Computed values

1. Ta4FeZn (P4/mcc): GGA-PBEsol average DOS within approximately ±0.4 eV of the Fermi level 1.068 states/eV per atom, Hill shear modulus 80.28 GPa, E_Hill 212.8 GPa, C11 306.5 GPa, C12 152.2 GPa, C13 150.8 GPa
2. YCuSi (Pmmm), V_Y⁰ center (next to 4 Cu and 8 Si), 24-atom simulation cell: GGA-PBEsol average outward displacement of the defect's nearest neighbors -0.018 Å, maximum host-atom displacement Δr_max 0.043 Å
3. MgSc₂Co (P4/mmm), Zr_Sc center, 1 out of 16: r2SCAN+rVV10 (remark: doubtful: the average over energy may be far from the value at the Fermi level itself, and can even change the other way) average DOS within approximately ±0.4 eV of the Fermi level 0.474 states/eV per atom, degree of spin polarisation around EF 31.97 %
4. orthorhombic BaSi₂, Cl_Si center (site 1 of 3), x_Cl = 3.12%: r2SCANh theoretical widest band gap in the vicinity of the Fermi level 0.999 eV, theoretical E_gap (HOMO-LUMO) 0.999 eV, cell spin magnetic moment 1 Bohr magnetons, maximum site-projected spin moment 0.125 Bohr magnetons; vs experiment: undoped BaSi2 (Pnma): band gap 1.3 eV
5. Na₂ZrTeO₆ (R3̄): GGA-PBEsol median of the optical transition energies 8.193 eV
6. Sr2Pt3AuSi4 (P-4m2), Ga substituting for Au, 1 in 4: HSE06 substitutional energy -0.11 eV
7. BaCaBiBr (R-3m), (10-11) surface, 13.5 Å film: HSE06 avg. NN distance rNN 3.170 Å, film thickness t from the outermost nuclear positions 12.31 Å, minimum interatomic distance 3.088 Å
8. MoSi (P4/nmm), V_Si⁰ center, 32-atom simulation cell: GGA-PBEsol average DOS within approximately ±0.4 eV of the Fermi level 0.398 states/eV per atom
9. La₈Si₅As (I4̄), V_Si⁰ center (site 1 of 2), 28-atom simulation cell: HSE06 average DOS within approximately ±0.4 eV of the Fermi level 0.681 states/eV per atom
10. ScPt₅Si (P4/mmm): r2SCAN+rVV10 average DOS within approximately ±0.4 eV of the Fermi level 0.332 states/eV per atom
11. Y₂CoAl(110) surface (P4/mmm), film 7.2 angstroms in thickness: r²SCAN surface formation energy 1.36 J m-2
12. orthorhombic InS (Pnnm), Pb substituting for S, 1 in 16: optB86b-vdW (remark: doubtful: it includes the strain energy of another functional's geometry) substitutional energy 3.17 eV
13. open-framework Si (Si24), Mo_Si center (site 3 of 3), 1 out of 36: WC cell spin magnetic moment 2 Bohr magnetons, maximum site-projected spin moment 1.390 Bohr magnetons
14. Co4AlSi3Ge4 (I-42m): GGA-PBEsol atomic volume 13.7 Å³/atom
15. Fe₃CoPtNi₃ (Pmm2): GGA-PBEsol average DOS within approximately ±0.4 eV of the Fermi level 0.947 states/eV per atom, degree of spin polarisation around EF -38.60 %, maximum site-projected spin moment 2.770 Bohr magnetons
16. La₂Sc₄Ge₃O₂(101) surface (I4/mmm), film 12.6 angstroms in thickness: GGA-PBEsol surface formation energy 1.26 J m-2
17. TeO₃ (P6₃22), substitutional vanadium impurity at the tellurium site, 1 out of 12: GGA-PBEsol substitutional energy -3.11 eV
18. Sc₃CuAl₂(101) surface (P4/mmm), film 9.2 angstroms in thickness: HSE06 theoretical bandgap 0.00 eV
19. Nb₃ReSe₈ (Cm): HSE06+D3(BJ) average DOS within approximately ±0.4 eV of the Fermi level 0.136 states/eV per atom, degree of spin polarisation around EF -63.10 %, maximum site-projected spin moment 0.665 Bohr magnetons
20. PdPtCo₂Ge₂ (P4mm): HSE12s average DOS within approximately ±0.4 eV of the Fermi level 0.290 states/eV per atom, degree of spin polarisation around EF -11.92 %, maximum site-projected spin moment 1.824 Bohr magnetons
21. ZrAu2Ga (Fm-3m), (110) surface, 4.6 Å film: r2SCAN+rVV10+SOC (remark: doubtful: it includes the strain energy of another functional's geometry) surface formation energy 1.36 J m-2
22. TlCdSbBr₆ (P312), Hᵢ⁰ center, 27-atom simulation cell: GGA-PBEsol cell spin magnetic moment 1 Bohr magnetons, maximum site-projected spin moment 0.428 Bohr magnetons
23. MgCd₄S₃Te₂ (I4̄m2), V_Te⁰ center, 30-atom simulation cell: PBE0+SOC theoretical widest band gap in the vicinity of the Fermi level 2.228 eV, theoretical E_gap (HOMO-LUMO) 2.228 eV
24. Cd₅Pb₃Sn₂Se₄Te₆ (C2): r²SCAN (remark: doubtful: the cell and its end members may not have kept one structure) mixing enthalpy with respect to Imm2 Pb₄SnSe₂Te₃ and Imm2 Cd₄SnSe₂Te₃ 20.48 meV per atom